binary-encounter-Bethe (BEB) theory on G0W0 levels//ωB97X-D3(BJ) gives gaseous MoO2Cl(OH) (name: chloro(hydroxo)dioxomolybdenum) (remark: not checked against measurements) a total electron-impact ionization cross section Q_ion(12 eV) of 6.15e-05 Å², a total electron-impact ionization cross section Q_ion(15 eV) of 0.939 Å², a total electron-impact ionization cross section Q_ion(20 eV) of 3.56 Å², a total electron-impact ionization cross section Q_ion(30 eV) of 7.37 Å², a total electron-impact ionization cross section Q_ion(50 eV) of 10.9 Å² and a total electron-impact ionization cross section Q_ion(70 eV) of 12.0 Å². binary-encounter-Bethe (BEB) theory on Hartree-Fock orbitals with an ωB97M-V threshold gives gaseous IrO2Cl2 (name: dichlorodioxoiridium) (remark: not checked against measurements; its ionization threshold is unsure) a total electron-impact ionization cross section Q_ion(12 eV) of 0.123 Å². binary-encounter-Bethe (BEB) theory on G0W0 levels//ωB97X-D3(BJ) predicts that gaseous GaH(OMe)2 (name: hydridodimethoxogallium) (remark: not checked against measurements) has a total electron-impact ionization cross section Q_ion(12 eV) of 0.378 Å², a total electron-impact ionization cross section Q_ion(15 eV) of 1.44 Å², a total electron-impact ionization cross section Q_ion(20 eV) of 4.12 Å², a total electron-impact ionization cross section Q_ion(30 eV) of 8.12 Å², a total electron-impact ionization cross section Q_ion(50 eV) of 11.8 Å² and a total electron-impact ionization cross section Q_ion(70 eV) of 12.9 Å². binary-encounter-Bethe (BEB) theory on G0W0 levels//ωB97X-D3(BJ) predicts that gaseous GeH3(OtBu) (name: (tert-butoxy)germane) (remark: not checked against measurements) has a total electron-impact ionization cross section Q_ion(12 eV) of 0.309 Å², a total electron-impact ionization cross section Q_ion(15 eV) of 2.01 Å², a total electron-impact ionization cross section Q_ion(20 eV) of 6.12 Å², a total electron-impact ionization cross section Q_ion(30 eV) of 12.1 Å², a total electron-impact ionization cross section Q_ion(50 eV) of 16.9 Å² and a total electron-impact ionization cross section Q_ion(70 eV) of 17.8 Å². binary-encounter-Bethe (BEB) theory on Hartree-Fock orbitals with an ωB97M-V threshold predicts that gaseous Li(OAc) (name: (acetato)lithium) (remark: not checked against measurements) has a total electron-impact ionization cross section Q_ion(12 eV) of 0.218 Å². binary-encounter-Bethe (BEB) theory on G0W0 levels//ωB97X-D3(BJ) gives gaseous ZrF4(AsH3) (name: (arsine)tetrafluorozirconium) (remark: not checked against measurements) a total electron-impact ionization cross section Q_ion(12 eV) of 0.0456 Å², a total electron-impact ionization cross section Q_ion(15 eV) of 0.491 Å², a total electron-impact ionization cross section Q_ion(20 eV) of 3.02 Å², a total electron-impact ionization cross section Q_ion(30 eV) of 7.08 Å², a total electron-impact ionization cross section Q_ion(50 eV) of 11.0 Å² and a total electron-impact ionization cross section Q_ion(70 eV) of 12.5 Å². binary-encounter-Bethe (BEB) theory on G0W0 levels//ωB97X-D3(BJ) predicts that gaseous WO3 (name: tungsten trioxide) (remark: not checked against measurements) has a total electron-impact ionization cross section Q_ion(12 eV) of 0.0780 Å², a total electron-impact ionization cross section Q_ion(15 eV) of 0.923 Å², a total electron-impact ionization cross section Q_ion(20 eV) of 2.99 Å², a total electron-impact ionization cross section Q_ion(30 eV) of 5.78 Å², a total electron-impact ionization cross section Q_ion(50 eV) of 8.37 Å² and a total electron-impact ionization cross section Q_ion(70 eV) of 9.24 Å². binary-encounter-Bethe (BEB) theory on G0W0 levels//ωB97X-D3(BJ) predicts that gaseous SbOCl2 (name: dichlorooxoantimony) (remark: not checked against measurements) has a total electron-impact ionization cross section Q_ion(12 eV) of 0.135 Å², a total electron-impact ionization cross section Q_ion(15 eV) of 1.64 Å², a total electron-impact ionization cross section Q_ion(20 eV) of 4.61 Å², a total electron-impact ionization cross section Q_ion(30 eV) of 8.54 Å², a total electron-impact ionization cross section Q_ion(50 eV) of 11.6 Å² and a total electron-impact ionization cross section Q_ion(70 eV) of 12.2 Å².